| formula | symmetry | system | method | remark | isotropic ⁹⁵Mo hyperfine coupling a [MHz] | anisotropic ⁹⁵Mo hyperfine constant b (A∥ = a + 2b) [MHz] |
|---|---|---|---|---|---|---|
| rutile GeO2 | P42/mnm | Mo on Ge's site, charge 0, spin 1, about D2h symmetry, nucleus: Mo with 6 O at 1.97 to 1.99 Å, part of the defect and with the most spin | DD-PBE0 on HSE06 geometries | transition-metal guests' couplings missed their lab check; the orbital term is left out, and may be large | 78.8 | -14.1 |